We ran HISS on InGa2PAs2 (Cm) and found that its computed band gap is 1.55 eV.
When PTO (Imma) is calculated with PET-MAD-S 1.6 (machine-learned potential), the highest zone-centre vibration of the computed cell is 776.5 cm⁻¹.
When ordered Sc0.5In0.5N (C2/m) is calculated with WC (remark: doubtful: it includes the strain energy of another functional's geometry), the formation energy is -1.15 eV/atom.
We ran HISS on ZrTiSi (P4/nmm) and found that its volume is 17.4 Å³/atom.